* radium strontium cadmium arsenide Ra2SrCd6As6 (space group P-31m, trigonal): DFT-PBEsol mixing energy relative to RaCd2As2 and SrCd2As2 in the P-3m1 structure 9.866 meV atom⁻¹